First-principles data

r2SCAN predicts that hexagonal LaPd4Zn (P-6m2, no. 187) has an enthalpy of formation of -0.68 eV/atom.
r2SCAN gives rhombohedral LaTlS2 (R-3m, no. 166) (in the LaTlSe2 lattice) a Debye temperature from elastic constants of 188.9 K.